DFT results

Within r2SCAN+rVV10, C₈H₈N₂O₄S₂ (P2₁/c, #14) is found to have an energy separation between the two highest valence bands of 0.00 eV.

Within r2SCAN+rVV10, Ag(HF₂)F₂ (Cmcm, #63) is found to have an energy separation between the two highest valence bands of 0.00 eV.